| Formula | Symmetry | System | Method | Remark | Formation energy per atom [eV per atom] |
|---|---|---|---|---|---|
| NiCuAl2 | Cm | - | DFT-PBEsol | - | -0.40 |
| YAgSe2 | P2/m | - | MACE-MPA-0 (machine-learned potential) | - | -1.23 |
| AgAuAl2O4 | P-6m2 | 1:1 superlattice | DFT-PBEsol | - | -2.02 |
| W2Ni | I4/mcm | - | DFT (LDA) | doubtful: it includes the strain energy of another functional's geometry | 0.05 |
| Pb2Sn4Se5Te | P3m1 | - | DFT-PBEsol | - | -0.45 |
| Rb2AgNbO4 | I-4 | - | DFT-PBEsol | - | -1.84 |
| Cu2VS4 | P-42m | - | rVV10 | - | -0.60 |
| RhPt | Pmmn | - | DFT-PBEsol | - | -0.02 |